Simulation summary

Formula & Symmetry & Functional & min. optical phonon freq. at Γ (imag. as negative) [cm-1] & Average ε$_{∞}$ & Direction-averaged n(0) \\
\hline
Sn$_{3}$SiO$_{8}$ & I-42m & r²SCAN & -72.49 & 4.395 & 2.096 \\